Computed values

Compound	Symmetry	System	Theory	Density of states N(E) averaged over approximately E_F ± 0.2 eV [states/eV per atom]
IrPt5	C2/m	at 12 GPa	HSE06	0.984